We ran r²SCAN on HSE06 geometries on the La_Al–Zr_Al center in α-aluminium oxide [#167] (charge -1, spin 1, about C1 symmetry, nucleus: Al with 6 O at 1.73 to 2.03 Å, 3.32 Å from the atom with the most spin) and found that its aluminum-27 nuclear quadrupole coupling eQV_zz/h is -10.8 MHz and its integrated spin magnetization in the atom's Voronoi volume is 0.005 electrons.
When Pt_Al in wurtzite aluminium nitride (charge -1, spin 1, about Cs symmetry, nucleus: Al with 4 N at 1.89 to 1.90 Å, 4.95 Å from the atom with the most spin) is calculated with r²SCAN on HSE06 geometries, the aluminum-27 nuclear quadrupole coupling eQV_zz/h is 1.34 MHz and the integrated spin magnetization in the atom's Voronoi volume is 0.007 electrons.